{"compound": "CoAlSi", "space_group": "F-43m", "method": "LDA (VWN)", "density of states within about 0.2 eV of the Fermi level [states/eV per atom]": 0.646, "mean Fermi velocity [10⁵ m/s]": 5.612}
{"compound": "MoAl₂", "space_group": "No. 63", "method": "LAK", "density of states within about 0.2 eV of the Fermi level [states/eV per atom]": 0.261}
{"compound": "TiAl2", "space_group": "Cmmm", "system": "-3% biaxial strain in the (100) plane, other dimensions held", "method": "HSE03", "density of states within about 0.2 eV of the Fermi level [states/eV per atom]": 0.307, "energy relative to the unstrained cell [meV/atom]": 26.76, "mean in-plane stress, positive in tension [GPa]": -9.781}
{"compound": "CoSi", "space_group": "No. 62", "system": "ε_biax = +2.4% in the (001) plane", "method": "SG4", "density of states within about 0.2 eV of the Fermi level [states/eV per atom]": 0.729, "energy relative to the unstrained cell [meV/atom]": 13.76, "mean in-plane stress, positive in tension [GPa]": 7.877}
{"compound": "Sr2Zn", "space_group": "I4/mmm", "method": "rMS-RPBEl", "remark": "doubtful", "density of states within about 0.2 eV of the Fermi level [states/eV per atom]": 0.925, "mean Fermi velocity [10⁵ m/s]": 3.789}
{"compound": "V3Mo2", "space_group": "R-3m", "system": "-0.75% uniaxial strain along [0001]", "method": "r2SCAN", "density of states within about 0.2 eV of the Fermi level [states/eV per atom]": 0.860, "energy relative to the unstrained cell [meV/atom]": 0.482, "uniaxial stress, positive in tension [GPa]": -1.021}
{"compound": "Hf₂Ru₃Ni", "space_group": "No. 166", "method": "HSE06", "density of states within about 0.2 eV of the Fermi level [states/eV per atom]": 0.690}
{"compound": "1T-NbSe2", "space_group": "P-3m1", "method": "LDA+SOC", "density of states within about 0.2 eV of the Fermi level [states/eV per atom]": 0.642, "mean Fermi velocity [10⁵ m/s]": 4.275}
{"compound": "BaCaAu2Ag2", "space_group": "P-3m1", "system": "at 2 GPa", "method": "r2SCAN", "density of states within about 0.2 eV of the Fermi level [states/eV per atom]": 0.286}
{"compound": "LaAgIn2", "space_group": "R3m", "system": "on the lattice of SrAgIn2", "method": "MS0", "density of states within about 0.2 eV of the Fermi level [states/eV per atom]": 0.670, "mean Fermi velocity [10⁵ m/s]": 3.764}
{"compound": "CaScAg2Pb2", "space_group": "P-3m1", "system": "on the lattice of CaScCu2Pb2", "method": "r2SCAN+rVV10", "density of states within about 0.2 eV of the Fermi level [states/eV per atom]": 0.360}
{"compound": "CaAlSi", "space_group": "No. 109", "method": "HSE06", "density of states within about 0.2 eV of the Fermi level [states/eV per atom]": 0.292}
{"compound": "MnP-type WP", "space_group": "No. 62", "system": "ε_biax = +1.5% in the (001) plane", "method": "vdW-DF3-opt2", "density of states within about 0.2 eV of the Fermi level [states/eV per atom]": 0.431, "energy relative to the unstrained cell [meV/atom]": 5.489, "mean in-plane stress, positive in tension [GPa]": 4.366}
{"compound": "BaMg₄Sn₂Si", "space_group": "No. 123", "method": "HSE06", "density of states within about 0.2 eV of the Fermi level [states/eV per atom]": 0.132, "shear modulus (Hill average) [GPa]": 34.26, "Young's modulus (Hill average) [GPa]": 82.40, "elastic constant C11 [GPa]": 91.45, "elastic constant C12 [GPa]": 21.98, "elastic constant C13 [GPa]": 24.39}
{"compound": "Ir₂InGe", "space_group": "No. 123", "method": "WC", "density of states within about 0.2 eV of the Fermi level [states/eV per atom]": 0.268, "mean Fermi velocity [10⁵ m/s]": 7.551}
{"compound": "Au₂In₃Ag", "space_group": "No. 160", "method": "PBEsol", "density of states within about 0.2 eV of the Fermi level [states/eV per atom]": 0.331, "shear modulus (Hill average) [GPa]": 15.00, "Young's modulus (Hill average) [GPa]": 42.43, "elastic constant C11 [GPa]": 106.5, "elastic constant C12 [GPa]": 73.14, "elastic constant C13 [GPa]": 69.81}
{"compound": "Sn₃Ge₄C", "space_group": "No. 156", "system": "at a pressure of 6 GPa", "method": "rev-vdW-DF2", "density of states within about 0.2 eV of the Fermi level [states/eV per atom]": 0.102}
{"compound": "Zr₄CN", "space_group": "No. 65", "system": "ε_biax = -1% in the (010) plane", "method": "TPSS", "density of states within about 0.2 eV of the Fermi level [states/eV per atom]": 0.620, "energy relative to the unstrained cell [meV/atom]": 4.004, "mean in-plane stress, positive in tension [GPa]": -3.766}
{"compound": "rutile-type RuO₂", "system": "ε_biax = +2% in the (110) plane", "method": "HSE06", "density of states within about 0.2 eV of the Fermi level [states/eV per atom]": 0.193}
{"compound": "NiZn₂Si", "space_group": "No. 139", "system": "constrained to the NiCu₂Si lattice", "method": "LDA (VWN)", "density of states within about 0.2 eV of the Fermi level [states/eV per atom]": 0.350, "mean Fermi velocity [10⁵ m/s]": 6.928, "largest spin moment on one atom [μB]": 0.000}
{"compound": "TiTaMo₂", "space_group": "No. 47", "method": "r2SCAN", "density of states within about 0.2 eV of the Fermi level [states/eV per atom]": 1.121, "mean Fermi velocity [10⁵ m/s]": 4.754, "Drude plasma energy (mean over directions) [eV]": 7.425, "resistivity times mean free path, ρλ (mean over directions) [10⁻¹⁶ Ω m²]": 5.180}
{"compound": "SrSbAs", "space_group": "No. 156", "system": "constrained to the BaSbAs lattice", "method": "HSE06", "density of states within about 0.2 eV of the Fermi level [states/eV per atom]": 0.251}
{"compound": "Nb₈Pd", "space_group": "No. 139", "method": "r2SCAN", "density of states within about 0.2 eV of the Fermi level [states/eV per atom]": 0.841}
{"compound": "FeB-type TiB", "method": "r2SCAN+rVV10", "density of states within about 0.2 eV of the Fermi level [states/eV per atom]": 0.453}